Crystal, System, Method, Remark, Result
the gas-phase reaction CH3OH → HCHO + H2, -, CCSD(T)//PBE0-D3(BJ), not checked against measurements, reaction enthalpy at 298 K 91.3 kJ/mol
gas-phase reaction Al(Me-amd)(C2H5)2 → Al(C2H5)2 + Me-amd, "Me-amd: N,N'-dimethylacetamidinate", r2SCAN+rVV10//PBE0-D3(BJ), not checked against measurements, reaction enthalpy at 298 K 478.6 kJ/mol
the gas-phase reaction AsH2(nPr) → AsH + C3H8, -, ωB97M-V//PBE0-D3(BJ), not checked against measurements, reaction enthalpy at 298 K 120.8 kJ/mol; Gibbs energy of reaction at 298 K and 1 bar 78 kJ/mol; Gibbs energy of reaction at 500 K and 1 bar 49 kJ/mol; Gibbs energy of reaction at 700 K and 1 bar 20 kJ/mol
oxidative addition Ir(acac)(CO)2 (g) + H2 (g) → IrH2(acac)(CO)2 (g), acac: acetylacetonate, ωB97M-V//ωB97X-D3(BJ), this method missed its lab check on transition metals' reaction enthalpies, reaction enthalpy at 298 K -7.9 kJ/mol; Gibbs energy of reaction at 100 °C and 1 bar 30.9 kJ/mol; Gibbs energy of reaction at 200 °C and 1 bar 42.0 kJ/mol; Gibbs energy of reaction at 300 °C and 1 bar 53.4 kJ/mol; Gibbs energy of reaction at 400 °C and 1 bar 64.8 kJ/mol
gas-phase reaction Al(NEt2)3 + H2S → Al(NEt2)2(SH) + HNEt2, -, ωB97M-V//PBE0-D3(BJ), not checked against measurements, reaction enthalpy at 298 K -27.3 kJ/mol; Gibbs energy of reaction at 298 K and 1 bar -40 kJ/mol; Gibbs energy of reaction at 500 K and 1 bar -49 kJ/mol; Gibbs energy of reaction at 700 K and 1 bar -59 kJ/mol
gas-phase reaction Al(acac)Cl2 → Al(CH3C(O)CHC(CH2)O)Cl + HCl, acac: acetylacetonate, optB88-vdW//PBE0-D3(BJ), not checked against measurements, reaction enthalpy at 298 K 288.0 kJ/mol
gas-phase reaction MoO2Cl2 + CH3OH → MoO2(CH3O)Cl + HCl, -, ωB97M-V//ωB97X-D3(BJ), this method missed its lab check on transition metals' reaction enthalpies, reaction enthalpy at 298 K 2.0 kJ/mol; Gibbs energy of reaction at 100 °C and 1 bar 4.0 kJ/mol; Gibbs energy of reaction at 200 °C and 1 bar 5.1 kJ/mol; Gibbs energy of reaction at 300 °C and 1 bar 6.1 kJ/mol; Gibbs energy of reaction at 400 °C and 1 bar 7.2 kJ/mol
gas-phase reaction WOF4 + SiH4 → W(O)HF3 + SiH3F, -, PBE0-D3(BJ), not checked against measurements, reaction enthalpy at 298 K 14.5 kJ/mol; reaction entropy at 298 K and 1 bar 29 J/(mol K)
vapor-phase oxidative addition (OA) step RhCl(PF3)2 + SiH2Cl2 → Rh(SiH2Cl)Cl2(PF3)2, -, PBE0-D3(BJ)//ωB97X-D3(BJ), "the same calculation in ωB97M-V missed its lab check on transition metals' reaction enthalpies; a species has a lower, rearranged form", reaction enthalpy at 298 K -51.7 kJ/mol
homogeneous gas reaction MoO2Cl2 + H → MoO2Cl + HCl (abstraction by H), -, r2SCAN-D4//ωB97X-D3(BJ), the same calculation in ωB97M-V missed its lab check on transition metals' reaction enthalpies, reaction enthalpy at 298 K 2.4 kJ/mol
gas-phase reaction CH3C(CH2)NC(CH3)NCCH2 → CH3C(NH)NCCH2 + CH2CCH2, -, r2SCAN-D4//PBE0-D3(BJ), not checked against measurements, reaction enthalpy at 298 K 140.7 kJ/mol
gas-phase ligand exchange between SnCl4 and Al(CH3)3 to form Sn(CH3)Cl3 and Al(CH3)2Cl, -, PBE0-D3(BJ)//ωB97X-D3(BJ), not checked against measurements, reaction enthalpy at 298 K -105.4 kJ/mol
homogeneous gas reaction SiH2I2 + H → SiHI2 + H2 (abstraction by H), -, ωB97M-V//ωB97X-D3(BJ), -, reaction enthalpy at 298 K -64.4 kJ/mol; Gibbs energy of reaction at 100 °C and 1 bar -73.8 kJ/mol; Gibbs energy of reaction at 200 °C and 1 bar -76.4 kJ/mol; Gibbs energy of reaction at 300 °C and 1 bar -78.9 kJ/mol; Gibbs energy of reaction at 400 °C and 1 bar -81.3 kJ/mol
gas-phase reaction Rh(C2H4)2Cp → Rh(C2H4)Cp + C2H4, -, RPBE//PBE0-D3(BJ), not checked against measurements, reaction enthalpy at 298 K 122.1 kJ/mol
gas-phase reaction Co(tmeda)Cl2 → Co(CH3N(CH2)CH2CH2N(CH3)CH3)Cl + HCl, tmeda: tetramethylethylenediamine, ωB97M(2)//PBE0-D3(BJ), not checked against measurements; a ground state's spin is unsure, reaction enthalpy at 298 K 258.6 kJ/mol
abstraction WCl5(g) + CH3(g) → WCl4(g) + CH3Cl(g), -, PW6B95-D3(BJ)//ωB97X-D3(BJ), the same calculation in ωB97M-V missed its lab check on transition metals' reaction enthalpies; strong spin-orbit coupling is left out, reaction enthalpy at 298 K -94.0 kJ/mol